the fcc Cu(111)/C/fcc Cu(111) junction with 12 C atoms per nm² (listed bottom first, close-packed rows parallel across the junction, the two leads twinned) was studied in r2SCAN (remark: an idealized interface; a lower structure may exist), where its σ_Bader(C) equals -5.2 e/nm².